Simulation summary

Calculations on ZrTe (zirconium monotelluride) (space group No. 216) with revTPSS yield a ΔH$_f$ of -0.01 eV per atom.
With r2SCAN meta-GGA, we obtain for ordered GaTe$_{0.5}$Se$_{0.5}$ (space group No. 123) a ΔH$_f$ of 0.07 eV per atom.
Calculations on InSbS$_3$ (space group No. 12) with r2SCAN+rVV10 (remark: doubtful: it includes the strain energy of another functional's geometry) yield a ΔH$_f$ of -0.53 eV per atom.
With DFT (PBE), we obtain for Ta$_2$Al$_3$C$_4$ (space group No. 194) a ΔH$_f$ of -0.31 eV per atom.
With DFT (PBEsol), we obtain for YScAlN$_3$ (space group No. 44) a ΔH$_f$ of -1.58 eV per atom.
Calculations on BaSrCuO$_3$ (space group No. 44) with DFT (PBE) (remark: doubtful: it includes the strain energy of another functional's geometry) yield a ΔH$_f$ of -1.98 eV per atom.
Calculations on RbLaSn2S6 (space group P4/mmm) with PET-OMat-S (machine-learned potential) yield a ΔH$_f$ of -0.84 eV per atom.
With DFT (PBE), we obtain for a 2D slab of WMoS$_2$Se$_2$ a ΔH$_f$ of -0.75 eV per atom.